{"formula": "S1 Se1 W1", "sg": "R3m", "case": "isolated sheet, 1 monolayer", "xc": "CHGNet 0.3.0+D3(BJ) (machine-learned potential)", "cleavage energy [J/m2]": 0.53}
{"formula": "AuIn2", "sg": "Fm-3m", "case": "(110) surface, 6.9 Å film", "xc": "DFT (PBEsol)", "surface energy [J/m2]": 0.70}
{"formula": "Cs3BrI2", "sg": "Cmmm", "case": "(100) surface, 12.6 Å film", "xc": "PW91", "electron affinity [eV]": 1.48}
{"formula": "(100)-oriented orthorhombic platinum monogermanide surface", "case": "thickness t = 8.6 Å", "xc": "DFT (PBEsol)", "mean distance to the nearest neighbour [Å]": 2.475, "distance between the film's outermost nuclei [Å]": 7.701, "shortest distance between two atoms [Å]": 2.439}
{"formula": "Ag1 Li2 Sn1", "sg": "Fm3̄m", "xc": "PET-OMat-S (machine-learned potential)", "energy of formation [eV/atom]": -0.32}
{"formula": "Ag1 Au3 In1 Y1", "sg": "R3m", "xc": "DFT (PBE)", "remark": "doubtful: it includes the strain energy of another functional's geometry", "energy of formation [eV/atom]": -0.39}
{"formula": "Bi2Sb2SeTe5", "case": "sheet", "xc": "DFT (PBE)", "lattice constant a [Å]": 4.327, "lattice constant b [Å]": 7.494, "mean distance to the nearest neighbour [Å]": 3.053, "height between the outermost atoms [Å]": 7.487, "mean distance from Te to its 3 nearest neighbours [Å]": 3.068}
{"formula": "Zr2FeB2", "sg": "P4/mbm", "xc": "DFT (PBE)", "lattice constant a [Å]": 6.072, "lattice constant c [Å]": 3.444}
{"formula": "ZnTe", "sg": "Imm2", "case": "under -3% of biaxial strain in the (110) plane", "xc": "DFT (PBE)", "lattice constant a [Å]": 4.239, "lattice constant b [Å]": 4.447, "lattice constant c [Å]": 5.995}
{"formula": "(110)-oriented orthorhombic tin monosulfide surface", "sg": "Pnma", "case": "thickness t = 7.6 Å", "xc": "LAK", "remark": "doubtful: it includes the strain energy of another functional's geometry", "surface energy [J/m2]": 0.30}
{"formula": "theta-alumina", "case": "gallium substituting for aluminum (6-fold site), sublattice concentration 1/12", "lab value": "undoped Al2O3 (θ, C2/m): band gap 7.4 eV", "xc": "HSE06 hybrid DFT", "theoretical widest gap near the Fermi level [eV]": 6.193, "theoretical gap between filled and empty levels [eV]": 6.193}
{"formula": "(110)-oriented Al5 Ni4 Pt1 surface", "sg": "P4/mmm", "case": "thickness t = 6.1 Å", "xc": "DFT (PBEsol)", "mean distance to the nearest neighbour [Å]": 2.458, "distance between the film's outermost nuclei [Å]": 4.401, "shortest distance between two atoms [Å]": 2.382}
{"formula": "(110)-oriented Heusler VMn₂Al surface", "sg": "Fm3̄m", "case": "thickness t = 8.2 Å", "xc": "DFT-LDA", "remark": "doubtful", "work function [eV]": 4.73}
{"formula": "PdSe2", "sg": "Pa-3", "xc": "DFT (PBEsol)", "density of states within about 0.4 eV of the Fermi level [states/eV per atom]": 0.565}
{"formula": "(001)-oriented Si6 Ta1 W2 surface", "sg": "Fmmm", "case": "thickness t = 20.7 Å", "xc": "optB86b-vdW", "remark": "doubtful: it includes the strain energy of another functional's geometry", "surface energy [J/m2]": 2.58}
{"formula": "HfZrO₄ (HZO)", "sg": "P2₁/m", "case": "(010)-oriented surface, thickness t = 3.6 Å", "xc": "HSE06@PBE", "theoretical band gap [eV]": 5.58}
{"formula": "Ga1 In1 N2", "sg": "P3m1", "xc": "DFT (PBEsol)", "lattice constant a [Å]": 3.354, "lattice constant c [Å]": 5.500}
{"formula": "B2 Fe2 Pd1 Pt1", "sg": "Fmm2", "xc": "DFT (PBE)", "density of states within about 0.4 eV of the Fermi level [states/eV per atom]": 0.651, "spin polarisation near the Fermi level [%]": -39.84, "largest spin moment on one atom [μB]": 2.388}
{"formula": "Ta2O5", "sg": "Cmmm", "case": "(010) surface, 13.0 Å film", "xc": "SevenNet-l3i5 (machine-learned potential)", "surface energy [J/m2]": 0.66}
{"formula": "Pt1 Si2 Ti1", "sg": "Pmn2₁", "xc": "DFT (PBEsol)", "density of states within about 0.2 eV of the Fermi level [states/eV per atom]": 0.357}
{"formula": "WMoGe2", "sg": "P-3m1", "case": "(10-10) surface, 5.4 Å film", "xc": "DFT (PBEsol)", "surface energy [J/m2]": 1.65}
{"formula": "Nb1 Si4 Ti1", "sg": "Amm2", "case": "neutral vacant niobium site, 30-atom supercell, referenced to the pure elements", "xc": "r2SCAN meta-GGA", "remark": "doubtful: it includes the strain energy of another functional's geometry", "defect formation energy [eV]": 1.98}
{"formula": "C7 Si5", "sg": "P1", "xc": "SCAN", "energy of formation [eV/atom]": 0.74}
{"formula": "S1 Se3 Zr2", "sg": "Cm", "xc": "r²SCAN+D3(BJ)", "mean spacing of the layers [Å]": 6.109}